Computed values

Calculations on EuAcMg2 (P4/mmm) with r2SCAN meta-GGA yield a nearest neighbours (Ac–Mg) of 3.54 Å and a nearest neighbours (Eu–Mg) of 3.54 Å.

With r2SCAN meta-GGA, we obtain for AgGaMgY (#216) a nearest neighbours (Mg–Ag) of 2.99 Å, a nearest neighbours (Y–Ag) of 2.99 Å and a nearest neighbours (Y–Ga) of 2.99 Å.

Calculations on HoN₃Y₂ (#164) with r2SCAN meta-GGA yield a nearest neighbours (Ho–N) of 2.43 Å and a nearest neighbours (Y–N) of 2.44 Å.

With r2SCAN meta-GGA, we obtain for B₆Rh₁₂Y (#166) a nearest neighbours (Rh–B) of 2.19 Å and a nearest neighbours (Y–Rh) of 3.26 Å.

With r2SCAN meta-GGA, we obtain for Co₂Ge₃Ho₃ (#63) a nearest neighbours (Co–Ge) of 2.37 Å and a nearest neighbours (Ho–Ge) of 2.89 Å.

Calculations on La₄PbSe₃ (#139) with r²SCAN+rVV10 yield a nearest neighbours (La–Se) of 3.04 Å and a nearest neighbours (Pb–La) of 3.12 Å.

With r2SCAN meta-GGA, we obtain for AgCaSn₃ (#65) a nearest neighbours (Ag–Sn) of 2.62 Å and a nearest neighbours (Ca–Sn) of 3.50 Å.

With r2SCAN meta-GGA, we obtain for O₁₄P₄Ru₂Tl (#2) a nearest neighbours (P–O) of 1.49 Å, a nearest neighbours (Ru–O) of 1.96 Å and a nearest neighbours (Tl–O) of 2.63 Å.

With r2SCAN meta-GGA, we obtain for PtSn₄Y (#63) a nearest neighbours (Pt–Sn) of 2.66 Å, a nearest neighbours (Sn–Sn) of 3.04 Å and a nearest neighbours (Y–Sn) of 3.23 Å.

Calculations on V4O7F5 (P1) with r²SCAN+U yield a nearest neighbours (V–O) of 1.62 Å and a nearest neighbours (V–F) of 1.84 Å.

Calculations on C5H11Cl2N3 (P21) with r²SCAN+rVV10 yield a nearest neighbours (H–N) of 1.03 Å, a nearest neighbours (C–H) of 1.08 Å, a nearest neighbours (C–C) of 1.36 Å and a nearest neighbours (H–Cl) of 2.05 Å.

Calculations on NaFeAs2O7 (C2) with r²SCAN+U yield a nearest neighbours (As–O) of 1.67 Å, a nearest neighbours (Fe–O) of 1.99 Å and a nearest neighbours (Na–O) of 2.23 Å.

With r2SCAN meta-GGA, we obtain for Ba₂InO₅Tl (#46) a nearest neighbours (Tl–O) of 2.11 Å, a nearest neighbours (In–O) of 2.13 Å and a nearest neighbours (Ba–O) of 2.62 Å.

With r2SCAN meta-GGA, we obtain for Si₄Ti₃Zr (#6) a nearest neighbours (Si–Si) of 2.40 Å, a nearest neighbours (Ti–Si) of 2.57 Å and a nearest neighbours (Zr–Si) of 2.63 Å.

With r2SCAN meta-GGA, we obtain for CrIrTaTi (#216) a nearest neighbours (Ta–Cr) of 2.68 Å, a nearest neighbours (Ti–Cr) of 2.68 Å and a nearest neighbours (Ti–Ir) of 2.68 Å.

With r2SCAN meta-GGA, we obtain for OSn₂Sr₆ (#14) a nearest neighbours (Sr–O) of 2.59 Å and a nearest neighbours (Sr–Sn) of 3.40 Å.